First-principles data

Formula, Case, Functional, Remark, Mean length of the bonds involved in the stretch [Å]
Q³ α-cristobalite SiO2(101) surface (4.9 SiOH nm⁻²), "band of the O-C stretch of CH3 bonded to O (the higher in wavenumber of 2 such; 2 modes per cell) at the reacting site after the step Hf-O-H* + Ti(OMe)4 → Hf-O-Ti(OMe)3* + MeOH (earlier: HfCl4 binds at O-H and loses Cl as HCl, then H2O replaces the grafted group's Cl with OH, releasing HCl (three times)), lateral cell size 1.6 nm²", rev-vdW-DF2, the product may have lower forms, 1.411